Simulation summary

Calculations on InGaZnO4 (space group R3m) doped with 3.1×10²¹ cm⁻³ Sn on 25% of the Ga sites (crystal with Ga and Zn in separate layers, periodic array of neutral dopants, at the undoped r2SCAN lattice, no spin-orbit coupling) with TASK on r2SCAN geometries (remark: not checked against measurements) yield a number of free electrons per dopant of 1. With harmonic transition-state theory on r2SCAN+rVV10//rev-vdW-DF2, we obtain for the elementary step HCOOH* + * → CHOH* + O* on Rh(111) (remark: the same calculation in rev-vdW-DF2 missed its lab check on barriers; the slab's lower magnetic state isn't used) a log10 of the forward rate constant in s⁻¹ (200 °C) of 1.2, a log10 of the forward rate constant in s⁻¹ (300 °C) of 3.1, a log10 of the forward rate constant in s⁻¹ (400 °C) of 4.4, a log10 of the backward rate constant in s⁻¹ (300 °C, per site at unit coverages) of 4.5 and a log10 of the reaction probability per collision from the gas (300 °C) of -5.4. With ωB97X-D3(BJ), we obtain for gaseous AlH2(OtBu)⁺ (doublet, cation of: (tert-butoxo)dihydridoaluminium) a Al-H distance (center to ligand) of 1.559 Å, a Al-O distance of 1.771 Å, a H-Al-H angle of 140 degrees, a smallest H-Al-O angle of 109 degrees and a largest H-Al-O angle of 111 degrees. Calculations on the reaction O-H* + Ru(chd)(CO)3 → O-Ru(CO)3(chd·H)* (Ru(chd)(CO)3 = tricarbonyl(1,3-cyclohexadiene)ruthenium) on a-Al2O3 with a surface OH coverage of 7.2 per nm² (1.11 nm² cell) with ωB97M-V//r2SCAN+rVV10 (remark: not checked against measurements; one patch of a glass that a learned potential made; the slab has a lower form) yield a reaction energy (from the separated reactants to the adsorbed products) of 0.04 eV. With DFT (r2SCAN), we obtain for a C-on-O substitution (C_{O}) in monoclinic HfO2 (on the O site with 3 Hf neighbours at a mean 2.08 Å, net spin 1 μB at charge +1 and 0 μB at charge 0, in a metastable form at charge 0) (remark: it has rearranged away from the named sites; one charge is never the lowest (negative U)) a mass-weighted displacement ΔQ between the charge states (+1/0) of 4.96 amu^½ Å and a largest displacement of an atom between the charge states (+1/0) of 0.48 Å. With rev-vdW-DF2, we obtain for the reaction NiI* → Ni* + I* on Ni-terminated δ-Ni2Si(100) (axes b < a < c) (remark: this method puts whole depositions too far uphill) a reaction energy (each species adsorbed separately) of 0.21 eV. Calculations on a freestanding Hf0.5Zr0.5O2 membrane with (112) faces and 8 cation layers, derived from the tetragonal P42/nmc polymorph (indexed on a 3.6 × 3.6 × 5.2 Å cell, Hf and Zr in alternate planes, with 1 HF taken up on each face per 37 Å² cell) with one-shot HSE06 on r2SCAN+rVV10 orbitals and geometries (remark: not checked against measurements; it may have no barrier to the lower form; sensitive to the arrangement of H; only metastable; the k-mesh can miss a band edge) yield an ionisation energy (face with the higher vacuum level) of 9.08 eV, an ionisation energy (face with the lower vacuum level) of 8.98 eV, an electron affinity (face with the higher vacuum level) of 3.34 eV, an electron affinity (face with the lower vacuum level) of 3.24 eV and a computed band gap (counting any surface states) of 5.7 eV. Calculations on the gas-phase ion-pair formation e⁻ + Se(NMe2)(OH) → Se(NMe2)⁺ + OH⁻ + e⁻ with CCSD(T)//ωB97X-D3(BJ) (remark: not checked against measurements) yield a thermochemical threshold energy at 0 K of 8.45 eV. Calculations on Li interstitial at the (0001) I2 stacking fault in AlN (space group P63mc) (charge +1) with PBEsol on r2SCAN geometries (remark: not checked against measurements) yield a segregation energy (on the lowest site in the fault, negative if bound, from the side of the polar fault on which the guest's energy is lower) of -0.189 eV. With transition-state theory with Eckart tunneling on r2SCAN-D4//ωB97X-D3(BJ), we obtain for the gas-phase reaction Hf(CH3)2Cp2 + cyclo[NHSiH2NHSiH2] → Hf(cyclo[NSiH2NHSiH2])(CH3)Cp2 + CH4 (second reactant: a molecular model of a silazane ring of two Si; surface modeled: silicon nitride) (remark: not checked against measurements; a structure keeps a stray imaginary mode) a log10 of the rate constant in cm³ molecule⁻¹ s⁻¹ (100 °C, high-pressure limit) of -21.9, a log10 of the rate constant in cm³ molecule⁻¹ s⁻¹ (200 °C, high-pressure limit) of -20.9, a log10 of the rate constant in cm³ molecule⁻¹ s⁻¹ (300 °C, high-pressure limit) of -20.2 and a log10 of the rate constant in cm³ molecule⁻¹ s⁻¹ (400 °C, high-pressure limit) of -19.7. With rev-vdW-DF2, we obtain for H2(ads) → 2 H(ads) on Ir(111) with 23.3 preadsorbed B atoms per nm² (1.03 nm² cell) (remark: the search may have missed a lower arrangement of the layer) a H-H distance in the transition state (breaking bond) of 0.79 Å, a magnitude of the transition state's imaginary frequency (rigid slab) of 351 cm-1, a net Bader charge on the adsorbate in the transition state of 0.03 e and a zero-point correction to the forward barrier of 0.05 eV. Calculations on SiH3OH(a) → SiH3(a) + OH(a) on the molybdenum (110) surface with rev-vdW-DF2 (remark: it probably has a faster way to split) yield a O-Si distance in the transition state (breaking bond) of 2.46 Å, a magnitude of the transition state's imaginary frequency (rigid slab) of 199 cm-1, a net Bader charge on the adsorbate in the transition state of -0.92 e and a zero-point correction to the forward barrier of -0.01 eV. Calculations on AgMgLa (space group P-62m) (r2SCAN structure) with LAK yield a mean Fermi velocity of 3.37 ×10⁵ m/s. Calculations on the reaction GeH2C4H9* → GeH2* + H* + CH2C(CH3)2(g) (β-hydride elimination; the group's β H atom goes to a surface Si atom that is three or more bonds from its site) at the two atoms of one dimer (Si-GeH2C4H9 and Si-H) on Si(001)-(2×1), bare except at the reaction site (2.36 nm² cell) with RPBE//r2SCAN+rVV10 (remark: not checked against measurements; a lower path may exist; the saddle covers only part of the step) yield an activation barrier (from the start of the path) of 1.05 eV, a reverse barrier (from the adsorbed products) of 0.23 eV and an overall barrier (largest rise from any state to a later one, desorption included) of 1.35 eV. With LAK + Boltzmann transport with a constant mean free path, we obtain for RuYSi (space group Pnma) (r2SCAN structure, axes b < a < c) (remark: the same calculation in r2SCAN missed its lab check; so anisotropic that a polycrystal's value can lie far from the mean) an apparent carrier density from the size of the mean Hall coefficient at 295 K of 0.939 ×10²² cm⁻³ and a Hall mobility at 295 K per nm of mean free path of 3.87 cm²/(V s). With DFT (r2SCAN), we obtain for a Ga atom (neighbours O at 1.80, 1.86 and 1.87 Å; H at 1.62 Å; nearest metal In at 3.01 Å; 1.62 Å from the defect) at an O vacancy holding one H (charge +1; as H on metal; the missing O was bonded to 1 In and 2 Ga; nearest metals Ga at 1.7 Å, In at 2.2 Å, Ga at 2.4 Å, Ga at 2.7 Å and Ga at 3.5 Å) in amorphous In-Ga oxide (In:Ga = 3:1) (remark: such values missed their lab check; a learned potential made the glass; the sign means little, as η is near 1) a quadrupole coupling C_Q of ⁷¹Ga of 14.7 MHz and a field-gradient asymmetry η of 0.83. With LDA on r2SCAN+rVV10 geometries, we obtain for a shorted capacitor of tetragonal (P4mm) PbZr0.5Ti0.5O3 (001) between Pt(001) electrodes (17 cation planes thick, ending in PbO, ordered alloy, fcc Pt strained to fit the film, abrupt single-domain model) (remark: not checked against measurements) an out-of-plane electric field in the film (negative if it opposes the polarization) of -1.4 MV/cm. With PBE0-D3(BJ)//ωB97X-D3(BJ), we obtain for the gas-phase ligand exchange Ni(CH2CHCH2)Cp + SiH2Cl2 → NiHCp + SiHCl2CH2CHCH2 (remark: not checked against measurements) a reaction enthalpy at 298 K of 75.0 kJ/mol. Calculations on GeHFCl⁻ formation by electron attachment to gas-phase GeHF2Cl with loss of a neutral fluorine atom with ωB97M-V//ωB97X-D3(BJ) (remark: not checked against measurements) yield a thermochemical threshold energy at 0 K of 2.46 eV. With RPBE//r2SCAN+rVV10, we obtain for the reaction SiMe3(NMe2) → SiMe3* + NMe2* (SiMe3(NMe2) = (dimethylamino)trimethylsilane) on clean ruthenium (10-10) surface (0.92 nm² cell) (remark: not checked against measurements; its electronic state is in doubt; r2SCAN+rVV10's magnetism here may be an artefact) a reaction energy (from the separated reactants to the adsorbed products) of 0.23 eV. With r2SCAN + T-matrix and Boltzmann transport, we obtain for Zr on C's site in 3C-SiC (space group F-43m) (charge +2, Zr relaxed off the site, like an interstitial beside a vacancy, no free-carrier scattering) (remark: this method missed its lab check on dopants that give free carriers; the defect's scattering is probably a little low; may not be converged in the phonon mesh; rough, as it's largely extrapolated to long waves) a lattice thermal conductivity at 300 K (1e21 defects/cm³) of 55.2 W/(m K). With LC-ωPBE-D3(BJ)/SMD//B3LYP-D4, we obtain for the aqueous cleavage of the Si-O bond of Si(OH)3-OAs(OH)2 (a cluster model of arsenic-doped oxide) by HF with H3O⁺ (3 further explicit waters, etchant at 1 mol/L, its parts already together, associative path) (remark: this method missed its lab check) a Gibbs energy of the reactant complex relative to the separated reactants (25 °C) of 16.7 kJ/mol, a Gibbs energy of the first transition state relative to the separated reactants (Si-F forms and H transfer, 25 °C) of 53.9 kJ/mol, a Gibbs energy of the first intermediate relative to the separated reactants (adduct, 25 °C) of 19.9 kJ/mol, a Gibbs energy of the second transition state relative to the separated reactants (2 H transfers, 25 °C) of 45.2 kJ/mol, a Gibbs energy of the second intermediate relative to the separated reactants (adduct, 25 °C) of 39.6 kJ/mol and a Gibbs energy of the third intermediate relative to the separated reactants (adduct, 25 °C) of 28.0 kJ/mol. With transition-state theory on rev-vdW-DF2//r2SCAN+rVV10, we obtain for tricarbonyl(trimethylenemethane)ruthenium adsorbed on a-Si3N4 with 4.3 NH2/nm² and 4.3 NH/nm² (1.16 nm² cell, gas at 10 Pa) (remark: not checked against measurements; one patch of a glass that a learned potential made; the slab has a lower form) a log10 of the equilibrium fractional coverage by the intact molecule, ignoring reactions (250 °C) of -8.4. With HSE06 + Boltzmann transport with a constant relaxation time, we obtain for α-AuSe (r2SCAN structure, axes b < c < a) (remark: the same calculation in r2SCAN missed its lab check on Hall coefficients for a constant mean free path; without dispersion, so weakly bound layers or chains may lie too far apart; its Fermi surface is small, so slight doping could change this greatly; a component's sign depends on the scattering that is assumed; so anisotropic that a polycrystal's value can lie far from the mean; numerically unsure, as it hardly conducts in one direction) an ordinary weak-field Hall coefficient at 295 K (negative if electron-like) (averaged over directions) of -19.6 ×10⁻¹⁰ m³/C. Calculations on an isolated pair of neutral Cr and Zr atoms (lowest electronic state found, classical scattering by the repulsive part of the potential, by centre-of-mass energy) with scalar-relativistic ωB97M-V (remark: not checked against measurements) yield a momentum-transfer cross section (at 100 eV) of 3.60 Å², a momentum-transfer cross section (at 300 eV) of 2.35 Å², a momentum-transfer cross section (at 1000 eV) of 1.33 Å² and a momentum-transfer cross section (at 3000 eV) of 0.673 Å². Calculations on tetrakis(tert-butoxo)hafnium adsorbed on a full inhibitor layer of butylphosphonic acid (bound by BuPO3H2 → PC4H10O3* + ½ H2; 5.4 per nm²) on clean tungsten (110) surface (1.48 nm² cell) with transition-state theory on optB88-vdW//r2SCAN+rVV10 (remark: not checked against measurements; with estimated vibrations) yield a log10 of the rate constant of molecular desorption in s⁻¹ (150 °C) of 7.7, a log10 of the rate constant of molecular desorption in s⁻¹ (250 °C) of 10.3 and a log10 of the rate constant of molecular desorption in s⁻¹ (350 °C) of 11.9. With transition-state theory on optB88-vdW//r2SCAN+rVV10, we obtain for the reaction HfCl4 → HfCl3* + Cl* at a full inhibitor layer of hexafluoroacetylacetone (enol) (bound by Hhfac → C5HO2F6* + ½ H2; 2.7 per nm²) on clean copper (111) surface (1.48 nm² cell, gas at 10 Pa) (remark: not checked against measurements; from a constrained structure, not a true saddle; the inhibitors move aside, over an unknown barrier; the product can fall back, so it assumes a further step that takes 1 s; the top may be a constrained point on the way into the layer; with estimated vibrations) a log10 of the net rate per site in s⁻¹, ignoring competing reactions (150 °C) of -6.1, a log10 of the net rate per site in s⁻¹, ignoring competing reactions (250 °C) of -4.7 and a log10 of the net rate per site in s⁻¹, ignoring competing reactions (350 °C) of -3.7. Calculations on one Pb atom on free-standing pristine monolayer 1H-MoS2 with RPBE on r2SCAN+rVV10 geometries (remark: the same calculation in r2SCAN+rVV10 missed its lab check) yield a binding energy (at its deepest site, against the free atom, positive if bound) of 0.59 eV and an energy relative to the free atom (at the transition state for passing through) of 6.82 eV. With ωB97M-V//ωB97X-D3(BJ), we obtain for the gas-phase dissociation pyrrolidine⁺ → C4H8N⁺ (SMILES [CH]1CCCN1) + H (remark: not checked against measurements) a dissociation energy at 0 K of 1.16 eV. With PBEsol on r2SCAN geometries, we obtain for slip by 1/3[11-20] on (0001) in WC (space group P-6m2) (remark: not checked against measurements) a unstable stacking fault energy (also relaxed sideways) of 2857 mJ/m². With DFT (r2SCAN), we obtain for the Zn_Si substitutional defect at the (110) twin boundary in MnP-type NiSi (substituting on the most compressed Si site, one solute atom per 0.68 nm²) (remark: not checked against measurements) a segregation energy from a substitutional site in bulk NiSi (negative if bound) of -0.35 eV. With PBE0-D3(BJ), we obtain for the gas-phase reaction [ZnClI]2 → 2 ZnClI (remark: not checked against measurements) a dissociation enthalpy at 298 K of 91.4 kJ/mol and a reaction entropy at 298 K and 1 bar of 150 J/(mol K).